With optB88-vdW, we obtain for Hf2TiSSe5 [Cm] an E_form of -1.43 eV per atom. Calculations on PdAl2 [Fm-3m] with DFT (LDA) yield an E_form of -0.66 eV per atom. Calculations on CaIrRuSn2 [I-4m2] with PET-OMAD-S (machine-learned potential) yield an E_form of -0.28 eV per atom. With PET-MAD-S 1.6+D3(BJ) (machine-learned potential), we obtain for Mg2AsP7 [P1] an E_form of -0.37 eV per atom.